According to PET-OMAD-S (machine-learned potential), trigonal PbSiGe₂ (P3m1) (ε_biax = +2% in the (0001) plane) has an elastic strain energy of 7.074 meV atom⁻¹ and an average in-plane stress (tensile positive) of 2.053 GPa.

At the SevenNet-0+D3(BJ) (machine-learned potential) level, MgSiNSb (P3m1) (-1% uniaxial strain along [0001]) (remark: doubtful: it relaxed to a cell whose proportions differ from the given one's by over 8%) shows an elastic strain energy of 0.548 meV atom⁻¹ and a uniaxial stress σ (positive in tension) of -0.952 GPa.

According to MACE-MPA-0+D3(BJ) (machine-learned potential), monoclinic ZrSnO₄ (C2) (ε_biax = +1% in the (001) plane) has an elastic strain energy of 0.332 meV atom⁻¹ and an average in-plane stress (tensile positive) of 0.233 GPa.

According to MACE-MPA-0 (machine-learned potential), orthorhombic NbW₃C₄ (Imm2) (ε_biax = +1.5% in the (100) plane) has an elastic strain energy of 12.24 meV atom⁻¹ and an average in-plane stress (tensile positive) of 12.18 GPa.

According to MACE-MPA-0+D3(BJ) (machine-learned potential), triclinic Na₄CuPdF₈ (P1̄) (ε_biax = -1.2% in the (001) plane) has an elastic strain energy of 0.884 meV atom⁻¹ and an average in-plane stress (tensile positive) of -0.919 GPa.

At the PET-OMAD-S (machine-learned potential) level, tetragonal K₂SnCl₆ (ε_biax = +2.4% in the (001) plane) shows an elastic strain energy of 1.508 meV atom⁻¹ and an average in-plane stress (tensile positive) of 0.343 GPa.

At the optB88-vdW level, orthorhombic Tl₂ClI (Amm2) (ε_biax = -1.6% in the (001) plane) shows an elastic strain energy of 3.086 meV atom⁻¹ and an average in-plane stress (tensile positive) of -0.894 GPa.

At the PET-MAD-S 1.6 (machine-learned potential) level, tetragonal Ba₂NbZrO₆ (P4/mmm) (+4.5% shear, axes [110] and [001]) shows an elastic strain energy of 7.951 meV atom⁻¹ and a shearing stress (τ) of 3.905 GPa.